Calculated properties

When a (001) film of In (about 14 Å thick, with Al for the outermost In) is calculated with PBE, the calculated band gap is 0.00 eV. We ran PBE on a (11$\bar{2}$0)-oriented surface of silver chromium sulfide (AgCrS$_2$) (R3m) (5.2 Å film) and found that its calculated band gap is 0.00 eV. We ran PBE0@PBE on a (100) film of BaHCl (about 9 Å thick) and found that its calculated band gap is 5.36 eV. We ran HSE06@PBE on ZnAl2O4 spinel (Fd-3m) and found that its calculated band gap is 5.95 eV.